First-principles data

Se1 Sn3 Te2 (11-20) (P-3m1), slab thickness = 8.7 Å
functional: PBEsol
surface energy σ: 0.33 J m-2

Bi1 Sb1 Sn1 Te4 (P21/m), two-dimensional structure, 1 ML
functional: LDA
theoretical band-gap energy: 0.67 eV

CuPt-ordered In0.5Ga0.5Sb (R3m)
functional: WC
theoretical band-gap energy: 0.00 eV
experiment: In0.5Ga0.5Sb (alloy, F-43m): band gap 0.43 eV

Mg6Zn2Te7I (Cm), close pair
functional: HSE06
remark: doubtful
theoretical largest Eg near the Fermi energy: 1.367 eV